Within r²SCAN+rVV10 with HSE06 band edges, Ni substituting for Ca in orthorhombic SrCa₂Te₃ [Immm] is found to have a transition level above valence band (+1/0) of 0.00 eV, a transition level below conduction band (+1/0) of 2.33 eV, a transition level above valence band (0/-1) of 1.09 eV, a transition level below conduction band (0/-1) of 1.24 eV, a transition level above valence band (-1/-2) of 2.16 eV and a transition level below conduction band (-1/-2) of 0.17 eV.